{"formula": "the aqueous cleavage of the Ge-Si bond of Ge(OSiH3)2(SiH3)-SiH3 (a cluster model of SiGe under its native oxide) by F⁻", "case": "3 further explicit waters, etchant at 1 mol/L, associative path", "xc": "ωB97M-V/SMD//B3LYP-D4", "remark": "this method missed its lab check; the change with temperature is unreliable; B3LYP-D4 and ωB97M-V disagree, so the saddle may be misplaced; ωB97M-V's barriers for Ge and SiGe are far above those from measured etch rates", "largest free energy barrier at 80 °C measured from the reactants or any preceding minimum [kJ mol⁻¹]": 140.6, "common logarithm of the transition-state theory (TST) rate per bond per second in 1 molar etchant at 80 °C": -7.9}
{"formula": "α-quartz silicon dioxide", "case": "B dopant on a Si site neighboring a B dopant on a Si site, charge -1, spin 1/2, about C1 symmetry, nucleus: B with 4 O at 1.43 to 1.59 Å, part of the defect, 1.59 Å from the atom with the most spin", "xc": "PBEsol on HSE06 geometries", "a_iso(¹¹B) [MHz]": -13.2, "A_dip(¹¹B) (A∥ = A_iso + 2A_dip) [MHz]": 2.57, "¹¹B nuclear quadrupole coupling eQV_zz/h [MHz]": 0.86, "spin density integrated over the atom's Voronoi cell [electrons]": -0.010}
{"formula": "Ni3Ti-type TiPd3", "case": "geometry optimized at the r²SCAN level", "xc": "LAK + Boltzmann transport with a constant mean free path", "remark": "the same calculation in r2SCAN missed its lab check", "apparent carrier concentration from the magnitude of the mean Hall coefficient at 295 K [×10²² cm⁻³]": 0.973, "Hall mobility μ_H at 295 K per nanometer of mean free path [cm²/Vs]": 1.86}
{"formula": "BH* → B* + H* on Cl-precovered Mo(110) (8.9 Cl/nm²)", "case": "1.12 nm² of surface per periodic cell", "xc": "RPBE//rev-vdW-DF2", "remark": "the surface itself rearranges; the layer rearranges into a higher form than its reference, and a lower one may exist; an adsorbed atom has sunk below the surface; the barrier may be too high, as the path starts above the reactants' lowest state", "activation barrier for the back reaction starting from separately adsorbed products [eV]": 1.02}
{"formula": "a-In–Ga–Zn–O with cation ratio In:Ga:Zn = 3:1:2", "case": "Zn atom (bonded to 4 O at 1.92 to 2.04 Å), defect-free, melt-quenched sample 1", "xc": "r²SCAN", "remark": "such values missed their lab check; a learned potential made the glass", "nuclear quadrupole coupling constant C_Q of ⁶⁷Zn [MHz]": 16.2, "η_Q": 0.35}
{"formula": "Hf2Ni", "sg": "I4/mcm", "case": "r2SCAN structure", "xc": "r²SCAN", "ρλ along the a axis at constant λ [×10⁻¹⁶ Ω m²]": 32.5, "ρ₀λ product along c (constant mean free path approximation) [×10⁻¹⁶ Ω m²]": 23.8, "resistivity times electron mean free path (same λ for all states, from the directional mean of the conductivity) [×10⁻¹⁶ Ω m²]": 28.9}
{"formula": "dissociative electron attachment to gas-phase CHF2CF2 yielding F⁻ and C2HF3", "case": "parent molecule: 1,1,2,2-tetrafluoroethyl radical", "xc": "B2GP-PLYP-D3(BJ)//ωB97X-D3(BJ)", "remark": "not checked against measurements", "thermodynamic threshold energy at 0 K [eV]": -0.83}
{"formula": "CH3C(CH3)OH(ads) → CH3C(CH2)OH(ads) + H(ads) on the Rh(111) surface", "xc": "optB88-vdW//rev-vdW-DF2", "remark": "not checked against measurements", "reaction energy with each species adsorbed separately [eV]": -0.15}
{"formula": "unimolecular decomposition of RuF(NH2)(g) to Ru(NH2)(g) and F(g)", "xc": "B2GP-PLYP-D3(BJ)//ωB97X-D3(BJ)", "remark": "not checked against measurements", "bond dissociation energy (BDE) at 0 K [eV]": 4.99}
{"formula": "amorphous InGaZnO4 of low density (5.53 g/cm³)", "case": "O atom (bonded to 1 In, 1 Ga and 1 Zn; 2.78 Å from the defect) at an O vacancy (charge 0; the missing O was bonded to 1 In, 2 Ga and 1 Zn; nearest metals Ga at 1.7 Å, Zn at 1.8 Å, In at 2.4 Å, Ga at 2.5 Å and Ga at 3.4 Å)", "xc": "r²SCAN", "remark": "not checked against measurements; a learned potential made the glass; with the core hole its sign may differ", "O 1s BE shift (initial state only) vs. mean O BE of the defect-free film [eV]": -0.09, "initial-state oxygen 1s core-electron binding energy minus that of the same atom without the defect [eV]": 0.19}
{"formula": "a Si dangling bond (backed by three O) near the interface of SiO2 on Si(001) (model 3)", "case": "3.6 Å into the amorphous SiO2 from interface 2, total charge 0, reaction: Si• + HCl → Si-Cl + H", "xc": "r²SCAN + harmonic transition-state theory", "remark": "one path at one site in one model; the released atom ends up bonded, not free; only H's modes are counted, with one too many at the saddle; no tunnelling; not checked against measurements", "forward kinetic isotope effect, k_H/k_D, at 125 °C": 0.7, "forward kinetic isotope effect, k_H/k_D, at 400 °C": 0.8}
{"formula": "bare α-Al2O3(0001)", "case": "ordered monolayer of the phosphonic acid C12H24F3O3P (R-PO(OH)2 → RPO3H* + H*, R = 12,12,12-trifluorododecyl, H* on a surface anion), 3.83 molecules per nm², 3 per cell", "xc": "BEEF-vdW on rev-vdW-DF2 geometries", "remark": "this kind of calculation missed its lab check; such changes were mostly too negative; includes a rearrangement of the surface", "ΔWF upon coating (vacuum-level offset, band bending not included) [eV]": 0.62}
{"formula": "gaseous SiH(OEt)3", "case": "name: triethoxysilane", "xc": "r²SCAN-D4//ωB97X-D3(BJ)", "remark": "not checked against measurements", "IP_vert [eV]": 9.34, "adiabatic IP [eV]": 9.03}
{"formula": "the aqueous cleavage of the Si-N bond of Si(OH)3-NH2 (a cluster model of silicon nitride) by OH⁻", "case": "no further explicit waters, etchant at 1 mol/L, associative path", "xc": "r²SCAN-D4/SMD//B3LYP-D4", "remark": "this method missed its lab check; the change with temperature is unreliable; with so few waters the separated reactants lie too high, so the etchant seems too reactive; ωB97M-V's Si-N barriers are far below those from measured etch rates", "common logarithm of the transition-state theory (TST) rate per bond per second in 1 molar etchant at 80 °C": 0.3}
{"formula": "antipolar orthorhombic (Pbca) HfO2 doped with 18.8 cat.% Y, charge-compensated by oxygen vacancies on 4.69% of the O sites", "case": "fully relaxed, single Hf26Y6O61 SQS", "xc": "r²SCAN+rVV10", "remark": "a more distorted form of the stress-free antipolar phase is lower", "shortest axis of the pseudocubic unit cell [angstrom]": 5.071, "intermediate pseudocubic lattice constant [angstrom]": 5.120, "longest edge of the pseudocubic cell [angstrom]": 5.240}
{"formula": "step in which adsorbed CCHCHCHCHO and adsorbed O react to give adsorbed CCHCHCHCO and adsorbed OH on Ni(111)", "xc": "r²SCAN+rVV10//rev-vdW-DF2", "remark": "the same calculation in rev-vdW-DF2 missed its lab check", "activation energy relative to the separately adsorbed reactants [eV]": 1.36}